DFT results

(In, Cl) co-doped anatase TiO2 (1 In_Ti + 1 Cl_O in 16 f.u.), unstressed, most stable arrangement identified, Pm space group by r²SCAN+rVV10 (remark: not checked against measurements) -> CN_eff(In) 5.2, maximum indium offset with respect to its site in the ideal structure 0.07 Å, maximum oxygen offset with respect to its site in the ideal structure 0.36 Å, maximum chlorine offset with respect to its site in the ideal structure 0.80 Å